orthorhombic Hf2NbO8Zr (Amm2), neutral O vacancy defect (Vac_O) (site 4 of 6), 24-atom cell, from the pure elements by DFT-PBEsol -> E_form 5.15 eV
monoclinic ordered HgS0.6Te0.4 (Cm), neutral Hg vacancy defect (Vac_Hg) (site 5 of 5), 30-atom cell, from the pure elements by DFT-r2SCAN -> E_form 1.25 eV
trigonal CrS2Se2W (P3m1), neutral Cr-on-W antisite defect (Cr_W), 24-atom cell, from the pure elements by PET-OMat-S+D3(BJ) (machine-learned potential) -> E_form 0.33 eV
trigonal I6TiV (P-31m), neutral I vacancy defect (Va_I), 24-atom cell, from the pure elements by MACE-MPA-0 (machine-learned potential) (remark: doubtful: it includes the strain energy of another functional's geometry) -> E_form 1.67 eV